First-principles data

* tetragonal Bi2ErO4Cl [P4/mmm], vacant O site, optimal growth conditions for forming the defect: r2SCAN with HSE06 band edges (remark: further charges may be stable) formation energy at the VBM for charge state +2 -3.14 eV
* monoclinic SnAl4Se7 [Pc], antisite Se on the Sn sublattice, optimal growth conditions for forming the defect: r2SCAN+rVV10 with HSE06 band edges formation energy at the VBM for charge state +2 0.96 eV, formation energy at the VBM for charge state +1 1.28 eV, formation energy at the VBM for charge state 0 1.90 eV, formation energy at the VBM for charge state -1 3.33 eV, formation energy at the VBM for charge state -2 4.78 eV, formation energy at the VBM for charge state -3 7.52 eV
* orthorhombic ZnRb2H4 [Pnma], Sr dopant on a Rb site, Wyckoff position 4c at (0.02, 0.25, 0.18), chemical potentials set by the host's decomposition phases: r2SCAN with HSE06 band edges formation energy at the VBM for charge state +1 -1.82 eV, formation energy at the VBM for charge state -1 7.78 eV
* Ba2Si [Pnma], C on Si's site, in the growth that favours it most: r2SCAN with HSE06 band edges (remark: further charges may be stable) formation energy at the VBM for charge state +3 1.54 eV, formation energy at the VBM for charge state +2 1.20 eV, formation energy at the VBM for charge state +1 1.32 eV
* rhombohedral BaZn3V2O10H2 [R-3m], vacant Zn site, optimal growth conditions for forming the defect: r2SCAN with HSE06 band edges (remark: By its imaginary polar vibration the perfect crystal would distort at 0 K, and these numbers are for the undistorted form) formation energy at the VBM for charge state +2 2.44 eV, formation energy at the VBM for charge state +1 2.67 eV, formation energy at the VBM for charge state -2 5.65 eV
* hexagonal ordered W0.25Mo0.75Se2 [P-6m2], vacant Mo site, Wyckoff position 2h (1/3, 2/3, 0.25), at the chemical potential limit that most favours the defect: r2SCAN+rVV10 with HSE06 band edges formation energy at the VBM for charge state 0 3.66 eV, formation energy at the VBM for charge state -1 4.03 eV, formation energy at the VBM for charge state -4 5.92 eV
* orthorhombic AlCa3P3 [Pnma], Co dopant on an Al site, optimal growth conditions for forming the defect: r2SCAN with HSE06 band edges formation energy at the VBM for charge state +2 0.96 eV, formation energy at the VBM for charge state +1 0.99 eV, formation energy at the VBM for charge state 0 1.18 eV, formation energy at the VBM for charge state -1 1.75 eV, formation energy at the VBM for charge state -2 3.25 eV
* chalcopyrite InAgSe2, Yb dopant on an Ag site, optimal growth conditions for forming the defect: r2SCAN+rVV10 with HSE06 band edges (remark: further charges may be stable) formation energy at the VBM for charge state +2 0.45 eV, formation energy at the VBM for charge state +1 0.32 eV